| Compound | Space group | Case | Theory | Calculated largest spacing between adjacent energy levels near the Fermi level [eV] | Calculated E_gap (HOMO-LUMO) [eV] |
|---|---|---|---|---|---|
| Ga2InN3 | P6_3mc | point defect As_N (next to 1 Ga and 3 In), site fraction 1/18 | r2SCANh | 0.452 | 0.452 |